Calculations on rhombohedral Zn4HgAs3 (R-3m) with SCAN+rVV10 yield a density of states within about 0.2 eV of the Fermi level of 0.252 states/eV per atom.

Calculations on La2YBiSb (Pmc21) with DFT (PBEsol) yield a density of states within about 0.2 eV of the Fermi level of 1.101 states/eV per atom.

With r2SCAN meta-GGA, we obtain for monoclinic TaSrO2 (C2/m) (at the lattice parameters of CaTaO2) a density of states within about 0.2 eV of the Fermi level of 0.354 states/eV per atom.

With GAM, we obtain for rock-salt InP (Fm-3m) a density of states within about 0.2 eV of the Fermi level of 0.584 states/eV per atom and a mean Fermi velocity of 6.023 10⁵ m/s.